{"formula": "Al₃Sc₅", "sg": "C2/m", "case": "germanium substituting for aluminum (next to 12 Sc), 1 out of 12", "xc": "HISS", "average DOS within approximately ±0.4 eV of the Fermi level [states/eV per atom]": 0.599}
{"formula": "Cd₂Cs₂Po₂S", "sg": "C2/m", "case": "neutral interstitial cadmium, 28-atom simulation cell, with respect to the elemental phases", "xc": "DFT-PBEsol", "E_f [eV]": 1.28}
{"formula": "Pd₂Te (001)", "sg": "I4/mmm", "case": "8.2 Å slab", "xc": "hybrid DFT (HSE06)", "computed band-gap energy [eV]": 0.00}
{"formula": "GaIr₄Y₄", "sg": "C2/m", "case": "neutral iridium vacancy (10-fold site), cell size N_atoms = 27", "xc": "DFT (r2SCAN)", "average DOS within approximately ±0.4 eV of the Fermi level [states/eV per atom]": 0.560}
{"formula": "Ga₂Ir", "sg": "P6̄2m", "case": "indium substituting for gallium (12-fold site), 1 out of 18", "xc": "vdW-DF-cx", "average DOS within approximately ±0.4 eV of the Fermi level [states/eV per atom]": 0.324}
{"formula": "CuTa (110)", "sg": "P4/nmm", "case": "7.9 Å slab", "xc": "DFT (r2SCAN)", "mean nearest-neighbour distance [angstrom]": 2.571, "height difference between the highest and lowest nuclei in the film [angstrom]": 5.849, "separation of the closest pair of atoms [angstrom]": 2.437}
{"formula": "Hg₃Se₄Sn", "sg": "Pmn2₁", "xc": "DFT (r2SCAN)", "me* [m₀]": 0.30}
{"formula": "Rb2SiH5F", "sg": "I4mm", "xc": "DFT (r2SCAN)", "ΔEf [eV per atom]": -0.79}